Formula & Space group & System & Functional & Remark & Result \\
\hline
rhombohedral Hf₃Ti₄N₇ & R-3m, rhombohedral & - & GAM & - & density of states within about 0.4 eV of the Fermi energy 0.385 states/eV per atom \\
LaCuSTe & P21/c & - & HSE & - & calculated E_gap 1.09 eV \\
rhombohedral PuB₂C & R-3m, rhombohedral & - & PET-OMat-S (machine-learned potential) & - & E_form -0.46 eV per atom \\
cubic RuAl₁₂ & Im-3, cubic & (001) surface plane, 11.2 Å film & r2SCAN+rVV10 & - & density of states within about 0.2 eV of the Fermi energy 0.334 states/eV per atom \\
orthorhombic BaSr₂O₃ & Immm, orthorhombic & (100) surface plane, 7.4 Å film & rigid-ion Morse (force field) & - & surface energy 1.04 J/m^2 \\
hexagonal Sc₃C₂Sb & P6₃/mmc, hexagonal & W_{Sc} (3-fold site), 1 in 18 & r²SCAN & doubtful: the cells may differ in a second way, such as a distortion that only some of them made, so their differences needn't come from the stated change & substitutional energy -0.36 eV \\
HfZrS2Te2 & C2/m & sheet, 3 layers & rVV10 & - & cleaving energy 0.39 J/m^2 \\
tetragonal La₂Y₂Ge₂O & I4/mmm, tetragonal & - & HSE & doubtful: it includes the strain energy of another functional's geometry & E_form -1.54 eV per atom \\
monoclinic CsTlF₂ & C2/m, monoclinic & (001) surface plane, 10.8 Å film & GGA-PBEsol & - & electron affinity χ 1.86 eV \\
monoclinic IrSiTe & P2₁/c, monoclinic & (010) surface plane, 12.5 Å film & HSEsol & - & electron affinity χ 4.71 eV \\
orthorhombic Ba₂Ag₄Bi₃Sb & C222, orthorhombic & Ge_{Bi} (5-fold site), 1 in 9 & GGA-PBEsol & - & substitutional energy 0.13 eV \\
triclinic Ag₁₇Cu₃ & P1, triclinic & Li_{Ag} (site 13 of 17), 1 in 34 & DFT-LDA & doubtful: it includes the strain energy of another functional's geometry & substitutional energy -0.64 eV \\